{"compound": "YPd2Si2(112) surface", "space_group": "I4/mmm", "method": "r2SCAN+rVV10", "surface energy [J/m²]": 1.68}
{"compound": "Y2TlPb3", "space_group": "Amm2", "system": "(001) surface", "method": "r2SCAN", "surface energy [J/m²]": 0.60}
{"compound": "Au5In(10-11) surface", "space_group": "R32", "method": "r2SCAN", "remark": "perhaps lowered by a distortion", "surface energy [J/m²]": 0.90}
{"compound": "ScPt2Si(110) surface", "space_group": "Cmcm", "method": "r2SCAN", "surface energy [J/m²]": 1.82}
{"compound": "Hf4Re3Al(112) surface", "space_group": "Pmmm", "method": "r2SCAN", "surface energy [J/m²]": 2.52}
{"compound": "InGaAl2O6(011) surface", "space_group": "Pna21", "method": "r2SCAN", "remark": "may be polar", "surface energy [J/m²]": 1.23}
{"compound": "BaCu4As2(11-26) surface", "space_group": "R-3m", "method": "r2SCAN", "surface energy [J/m²]": 0.75}
{"compound": "Er4Pd3Cu(110) surface", "space_group": "Im-3m", "method": "r2SCAN", "surface energy [J/m²]": 1.17}
{"compound": "CoNiAl2(110) surface", "space_group": "P4/mmm", "method": "r2SCAN", "surface energy [J/m²]": 2.02}
{"compound": "Cu2ZnSiTe2S2(110) surface", "space_group": "C2", "method": "r2SCAN", "surface energy [J/m²]": 0.31}
{"compound": "BeGeAsP(20-1) surface", "space_group": "Cc", "method": "r2SCAN", "surface energy [J/m²]": 1.02}
{"compound": "HfTiC(31-1) surface", "space_group": "C2/m", "method": "r2SCAN", "surface energy [J/m²]": 1.95}